First-principles data

| Crystal | Symmetry | Case | Theory | Remark | Result |
|---|---|---|---|---|---|
| LaFe₂AlO₆ | Imm2, No. 44 | - | HSE03 | - | maximum local spin moment 4.114 μ_B |
| NiGaF6 | R-3 | (10-10) surface, 5.6 Å film | DFT (LDA) | - | net spin moment 0.25 μB per atom |
| MgScAu2Si2 | P-6m2 | (11-20) surface, 6.3 Å film | TM | - | electron work function 4.25 eV |
| IrO₂ | Pa3̄, No. 205 | Cl replacing O (ClO), substituted fraction x = 1/16 | TM | - | electronic density of states near the Fermi level (within about 0.4 eV) 0.627 states/eV per atom |
| YCuPb | - | film, in (101̄0) orientation,, ~8 Å thick | DFT-r2SCAN | - | electron work function 4.46 eV |
| In₅As₄Sb | I4̄, No. 82 | - | DFT-r2SCAN | doubtful: the gap is so narrow that the bands may be crossed or inverted | calculated energy band gap 0.03 eV |
| FeNiTe | P-3m1 | sheet, 1 layer | PBEsol+DMFT | - | maximum PM-phase persistent d-shell moment 2.370 μ_B; maximum instantaneous local moment of a d shell 2.637 μ_B |
| Pt8In2P | Cmmm | Cd substituting for In, 1 in 6 | DFT-r2SCAN | - | electronic density of states near the Fermi level (within about 0.4 eV) 0.486 states/eV per atom |
| K2FeRuO6 | R3m | - | PET-OMat-S (machine-learned potential) | - | elastic Debye temperature θD 364.3 K |
| InNiSb | F-43m | - | DFT-r2SCAN | - | enthalpy of formation -0.18 eV atom⁻¹ |
| Sc₃Ni₂Ga | P4/mmm, No. 123 | - | DFT-PBEsol | - | cell volume per atom 16.2 Å³/atom |
| LiAuC2 | P-6m2 | (11-20) surface, 5.6 Å film | DFT (LDA) | - | electron affinity χ 4.38 eV |
| Cr3N | P6322 | (11-20) surface, 11.5 Å film | r2SCAN+rVV10 | - | surface energy γ 3.36 J/m² |
| PtAgBi₆ | R3̄, No. 148 | neutral Pt on the Ag site (PtAg), 32-atom supercell, elemental reference states | DFT-HSE06 | doubtful: it includes the strain energy of another functional's geometry | E_f -1.34 eV |
| Nb₂Rh | I4/mcm, No. 140 | (101) surface, film 10.0 angstroms in thickness | DFT-r2SCAN | - | mean NN distance 2.604 Å; vertical distance between the film's topmost and bottommost nuclei 8.315 Å; shortest interatomic distance 2.524 Å |
| Hg₂Al₃GaSe₄Te₄ | C2, No. 5 | - | DFT-r2SCAN | - | cell volume per atom 29.6 Å³/atom |
| IrBiSe | P21/c | - | BEEF-vdW | - | electronic density of states near the Fermi level (within about 0.4 eV) 0.180 states/eV per atom |
| HfZrTa₂Si₂ | I4mm, No. 107 | - | DFT-r2SCAN | - | cell volume per atom 17.9 Å³/atom |
| SrMnSn | P4/nmm, No. 129 | neutral Sn vacancy (VSn), 24-atom supercell, elemental reference states | SevenNet-l3i5 (machine-learned potential) | - | E_f 2.37 eV |
| MnAuCuAl | F-43m | (110) surface, 4.3 Å film | DFT-r2SCAN | - | electronic density of states near the Fermi level (within about 0.2 eV) 0.430 states/eV per atom; maximum local spin moment 4.238 μ_B |
| Fe₃Co₂ | I4/mmm, No. 139 | - | MACE-MPA-0 (machine-learned potential) | - | elastic stiffness c44 143.0 GPa; Poisson's ratio νH in the Hill approximation 0.286; polycrystalline longitudinal sound velocity 6.618 km s⁻¹; S-wave velocity of the polycrystalline material 3.620 km s⁻¹; elastic Debye temperature θD 529.2 K |
| Ag₂S₂O₇ | P1̄, No. 2 | Cu replacing Ag (CuAg) (5-fold site), substituted fraction x = 1/8 | DFT-r2SCAN | - | calculated largest energy gap near the Fermi level 1.873 eV; calculated energy gap between occupied and unoccupied states 1.873 eV |
| Y5Cu4Ga | P4/mmm | - | DFT-HSE06 | - | calculated energy band gap 0.00 eV |
| HfWTi₂O₈ | C2, No. 5 | neutral Hf on the Ti site (HfTi), supercell of 36 atoms | DFT-HSE06 | - | M_tot per cell 6 μ_B |